First-principles data

crystal & symmetry & system & functional & result \\
\hline
Zr$_{10}$Ga$_3$Bi$_3$ & P$\bar{6}$2m & - & Ziman's formula (on r²SCAN's electron-phonon coupling, with PBEsol's spin-orbit correction) & phonon-limited TCR at room temperature (r2SCAN, including any SOC correction) 0.353 % per K \\
chalcopyrite CuGaTe2 & I-42d & - & derived from AMSET without the carriers' screening of phonons (r²SCAN's bands fitted to HSE06's, with spin-orbit coupling), and from the phonons' Boltzmann equation (r²SCAN) & peak p-type ZT at 600 K with the lattice thermal conductivity scaled from 300 K 0.273 \\
MgZn3O4 & P3m1 & - & r²SCAN & D$_{calc}$ 4.99 g/cc; ΔE vs. competing phases 27 meV atom⁻¹; cohesive energy E$_c$ 4.11 eV/atom \\
InSiSe$_3$ & R$\bar{3}$ & temperature: 300 & Boltzmann equation in r²SCAN+rVV10 & κ$_l$,avg (300 K, phonon BTE, r2SCAN) 3.29 W m⁻¹ K⁻¹; lattice thermal conductivity along the least conductive direction at room temperature (dispersion-corrected r2SCAN) 1.36 W m⁻¹ K⁻¹; anisotropy factor κ$_{lat}$(max)/κ$_{lat}$(min) at room temperature from the BTE with the r2SCAN meta-GGA 3.14; mode-averaged phonon linewidth normalized by frequency at room temperature in r2SCAN with van der Waals corrections 1.7 %; r2SCAN BTE coherent share of κ$_{lat}$ at room temperature 3.61 % \\
BaSrCe2O6 & P21/m & - & a photodiode's simulation (drift-diffusion, with HSE06's gap and AMSET on r²SCAN's bands) & bandwidth (BW) as a photodiode 0.58 GHz; bandwidth × quantum efficiency 0.58 GHz; saturation current density J$_{sat}$ 101.8 A/cm²; quantum efficiency under 248 nm illumination 100 % \\
AgHg$_2$AlS$_4$ & I$\bar{4}$2m & - & DD-RSH-CAM with spin-orbit coupling & calculated lowest direct band-to-band transition energy minus band gap in DD-RSH-CAM 0.03 eV \\
HfMoGe & Pnma & - & r²SCAN & hardening of the highest Raman-active phonon for 1% linear compression 15.5 cm^-1 \\
La$_5$Ru$_2$ & C2/c & - & phonons alone in r²SCAN, at 300 K & electron mean free path λ at room temperature (r2SCAN) 1.1 nm \\
Zr$_6$PdZn & Pm$\bar{3}$ & - & PBEsol & calculated E$_g$ 0.00 eV \\
Ga$_2$SnO$_4$ & Ama2 & - & HSE06 & magnetic moment per atom 0.00 μB per atom \\
Cr3RhN & Pm-3m & - & r²SCAN & C*$_{ab}$ 4; CIE L* 80; a* (redness/greenness) 1; CIE 1976 colour parameter b* 4; minimum principal-axis plasma energy ħω_p,min 3.26 eV; principal plasma energy ratio ħω_p,mid/ħω_p,max 0.96 \\
HfZn & Pm$\bar{3}$m & - & Ziman's formula (on r²SCAN's electron-phonon coupling, with PBEsol's spin-orbit correction) & phonon-limited TCR at room temperature (r2SCAN, including any SOC correction) 0.348 % per K \\